DFT results

Within r2SCAN on HSE06 geometries, the scandium-titanium pair (Sc_Hf–Ti_Hf) in ferroelectric orthorhombic HfO2 (charge 0, spin 1/2, about C1 symmetry, nucleus: Sc with 7 O at 2.05 to 2.38 Å, part of the defect, 2.38 Å from the atom with the most spin) (remark: transition-metal guests' couplings missed their lab check; a lower, rearranged state exists; the electron may be partly the host's own) is found to have a scandium-45 isotropic hyperfine constant of -7.71 MHz and a b(⁴⁵Sc) (where A_∥ = a + 2b) of 0.69 MHz.